1. wz-CdSe (P6_3mc) with 1.39% I substitution on the Se sublattice, 2.4×10²⁰ cm⁻³, periodic doping, neutral charge state, lattice vectors held at pristine r2SCAN+rVV10 values, SOC off: r2SCAN (remark: not checked against measurements) impurity scattering potential for electrons (rms matrix element times cell volume) at q = 0.30 Å⁻¹ and 0.56 eV from the conduction band edge 77 eV Å³
2. α-Ga2O3 (R-3c) with Nb/(Nb+Ga) = 3.12% (1.3×10²¹ cm⁻³), regularly spaced neutral dopants, constrained to the pristine r2SCAN cell, no SO coupling: HSE06 on r2SCAN geometries (remark: not checked against measurements) impurity scattering potential for electrons (rms matrix element times cell volume) at q = 0.70 Å⁻¹ and 1.31 eV from the conduction band edge 52 eV Å³
3. Si3Ge (P-4m2) containing 1.5×10²¹ Pb atoms/cm³ in place of 12.5% of the Ge atoms, ordered alloy supercell, periodic charge-neutral doping, pristine r2SCAN lattice constants, SOC not included: HSE06 on r2SCAN geometries (remark: not checked against measurements) impurity scattering potential for electrons (rms matrix element times cell volume) at q = 1.14 Å⁻¹ and 0.20 eV from the conduction band edge 49 eV Å³
4. bulk SiGe (F-43m) in which 1.56% of the silicon sites are occupied by lead (impurity density 3.7×10²⁰ cm⁻³), ordered alloy supercell, periodic charge-neutral doping, pristine r2SCAN lattice constants, SOC not included: LAK on r2SCAN geometries (remark: not checked against measurements) impurity scattering potential for electrons (rms matrix element times cell volume) at q = 0.57 Å⁻¹ and 0.04 eV from the conduction band edge 44 eV Å³
5. InGaZnO4 (R3m) containing 1.4×10²¹ cm⁻³ of Ce_Zn defects (11.1% of Zn sites), host crystal with unmixed Ga and Zn layers at its undoped r2SCAN lattice constants, regularly spaced neutral dopants, without spin-orbit effects: HSE06 on r2SCAN geometries (remark: not checked against measurements) impurity scattering potential for electrons (rms matrix element times cell volume) at q = 0.73 Å⁻¹ and 1.51 eV from the conduction band edge 9 eV Å³
6. InGaZnO4 (R3m) with Sc on 6.25% of the Zn sites (7.7×10²⁰ cm⁻³), crystal with Ga and Zn in separate layers, periodic array of neutral dopants, at the undoped r2SCAN lattice, no spin-orbit coupling: r2SCAN (remark: not checked against measurements) impurity scattering potential for electrons (rms matrix element times cell volume) at q = 0.60 Å⁻¹ and 1.09 eV from the conduction band edge 14 eV Å³